Calculated properties

## germanium-doped c-BN (F-43m) (Ge on 3.12% of B sites, 2.7×10²¹ Ge atoms per cm³), periodic charge-neutral doping, pristine r2SCAN lattice constants, SOC not included
LAK on r²SCAN geometries results
remark: not checked against measurements
band velocity at E_F normalised to the undoped value after correction for band folding by the dopant array: 0.99
band-unfolding weight on the Fermi surface: 96 %
Ge contribution to the band at the Fermi level: 9.9 %
contribution of the replaced host atom to the band at the Fermi surface before doping: 2.0 %

## quartz (SiO2) (P3_221), zirconium atom occupying a silicon lattice site paired with a sulfur atom occupying an oxygen lattice site, spin-polarized, total moment 1 μB at charge state +3 and 0 μB at charge state +2, not the lowest-energy structure but a metastable one at charge state +3
HSE results
remark: it has rearranged away from the named sites; an unsure charge correction; such barriers missed their lab check, and real ones can be far lower
classical hole-capture energy barrier from the crossing of the configuration-coordinate curves, initial charge +2: 0.31 eV
Marcus barrier for hole capture in charge state +2: 0.30 eV

## corundum (Al2O3), magnesium atom occupying an aluminum lattice site paired with a magnesium atom occupying an aluminum lattice site, charge 0, spin 1, about Ci symmetry, nucleus: O with 3 Al at 1.85 to 1.93 Å and 1 Mg at 2.04 Å, 2.55 Å from the atom with the most spin, mean of 2 alike
r²SCAN on HSE06 geometries results
e²qQ/h for ¹⁷O: 3.33 MHz
net spin within the atom's Voronoi cell: 0.056 electrons

## gas-phase reaction InMe2(SiH3) → InMe(SiH3) + Me
a collision-limit estimate on ωB97M-V//PBE0-D3(BJ) results
remark: not checked against measurements
common logarithm of an upper bound on the high-pressure-limit rate constant in s⁻¹ at 200 °C: -11.3
common logarithm of an upper bound on the high-pressure-limit rate constant in s⁻¹ at 300 °C: -6.2
common logarithm of an upper bound on the high-pressure-limit rate constant in s⁻¹ at 400 °C: -2.6